Calculated properties

Compound	Space group	Functional	Density of states N(E) averaged over approximately E_F ± 0.2 eV [states/eV per atom]
YIr2P2	P4/nmm	TASK	0.317